Simulation summary

| Compound | Space group | System | Theory | Remark | Result |
|---|---|---|---|---|---|
| rhombohedral PtBi₂NiO₆ | R3 | neutral H interstitial defect, 30-atom cell | PBEsol+U | - | calculated HOMO-LUMO gap 0.257 eV |
| monoclinic Ge₄SSe₂Te | Pm | nanosheet, 3 layers | DFT-HSE06 | doubtful | CBM depth below vacuum 3.34 eV |